First-principles data

ordered AgTe0.5SSe0.5 in Cc, neutral sulfur on the selenium site (SSe), 48-atom cell; r2SCAN meta-GGA; mean outward shift of the defect site's first shell of neighbours: -0.100 Å; largest shift of a host atom: 0.133 Å
YBiO4 in C2/c, (010) surface, 5.5 Å film; GGA-PBEsol; ionization energy: 6.92 eV
Rb2CuBr3 in Pnma, bromine-site chlorine (ClBr) (site 1 of 3), 1 in 24; DFT-LDA (remark: doubtful: it includes the strain energy of another functional's geometry); substitution energy: -0.20 eV
Nb2TiMoC4 in I-4m2, (100) surface, 4.4 Å film; HISS; calculated band gap: 0.00 eV